DFT results

Calculations on Ti(OiPr)4 adsorbed on fluorinated rutile TiO2(110), with 5.2 terminal F and 5.2 bridging F per nm² (molecular adsorption, coverage 0.65 nm⁻²) with r2SCAN+rVV10 (remark: partly dissociated, with a bond stretched by over 18%; the surface is metastable, as it has a lower form; at best metastable, as a reacted form is lower in r2SCAN+rVV10) yield an E$_{def}$(surface) of 2.02 eV, a ΔE$_{def}$ of the adsorbate of 1.39 eV, an interaction energy of the deformed adsorbate and surface of -4.40 eV and a nonlocal dispersion contribution to the adsorption energy of -0.94 eV. With r2SCAN+rVV10, we obtain for SiMe4 adsorbed on bare monoclinic HfO2(001) (molecular adsorption, coverage 0.95 nm⁻²) (remark: the surface is metastable, as it has a lower form) an E$_{def}$(surface) of 0.13 eV, a ΔE$_{def}$ of the adsorbate of 0.08 eV, an interaction energy of the deformed adsorbate and surface of -0.88 eV and a nonlocal dispersion contribution to the adsorption energy of -0.36 eV. With r2SCAN+rVV10, we obtain for PH$_{3}$ adsorbed on β-Si$_{3}$N$_{4}$(0001) bearing 6.0 Si–H bonds and 6.0 NH groups per nm² (molecular adsorption, coverage 0.67 nm⁻²) an E$_{def}$(surface) of 0.01 eV, a ΔE$_{def}$ of the adsorbate of 0.00 eV, an interaction energy of the deformed adsorbate and surface of -0.28 eV, a nonlocal dispersion contribution to the adsorption energy of -0.13 eV, a change in zero-point vibrational energy on adsorption of 0.03 eV and a highest adsorbate harmonic frequency of 2411 cm-1.